Calculated properties

Ti₂Cd (I4/mmm, No. 139)
functional: r2SCAN + Boltzmann transport with electron-phonon scattering
remark: this method missed its lab check
ρph along the a axis at 295 K: 33.1 micro-ohm cm
electrical resistivity due to phonon scattering at 295 K, current along c: 37.3 micro-ohm cm
phonon-limited electrical resistivity at 295 K from the direction-averaged conductivity: 34.4 micro-ohm cm
electron mean free path λ at 295 K, from the ρλ product and the phonon-limited resistivity: 6.01 nm

amorphous In-Zn mixed oxide with a molar In-to-Zn ratio of 5:1, O atom (bonded to 3 In and 1 Zn; 2.78 Å from the defect) at an O vacancy holding one H (charge +1; as H on metal; the missing O was bonded to 4 In and 1 Zn; nearest metals Zn at 1.9 Å, In at 2.4 Å, In at 2.6 Å, In at 2.8 Å and In at 2.8 Å)
functional: LAK on r2SCAN geometries
remark: such values missed their lab check; a learned potential made the glass
oxygen-17 quadrupolar coupling C_Q: 1.28 MHz

gaseous GaMe(OSiMe3)⁻, singlet, anion of: methyl(trimethylsiloxo)gallium
functional: ωB97X-D3(BJ)
distance between the central Ga atom and a coordinating C atom: 2.074 angstrom
internuclear separation R(Ga–O): 1.945 angstrom
θ(C–Ga–O): 94 degrees

dissociative electron ionisation of isolated Sc(NH₂)₂ (products: Sc(NH₂), NH₂⁺, 2 e⁻)
functional: ωB97M-V//ωB97X-D3(BJ)
remark: not checked against measurements
minimum energy thermochemically required for the reaction at 0 K: 14.90 eV